Calculated properties

[PET-OMat-S (machine-learned potential)] Ge5C3 (space group No. 215), +2% axial strain in the [001] direction: lowest zone-centre optic mode frequency (negative when imaginary) = 139.3 cm⁻¹
[DFT-r2SCAN] NaBiZr2O6 (space group No. 146), ε_biax = +2% in the (10-10) plane: lowest zone-centre optic mode frequency (negative when imaginary) = 95.04 cm⁻¹, average electronic part of the relative permittivity = 4.684, static refractive index n(0) averaged over directions = 2.164